Calculated properties

compound & symmetry & theory & remark & theoretical band gap [eV] \\
\hline
tetragonal HgSnZn$_2$Te$_4$ (mercury tin zinc telluride) & I$\bar{4}$ & r2SCAN+rVV10+SOC & doubtful: the gap is so narrow that the bands may be crossed or inverted & 0.0 \\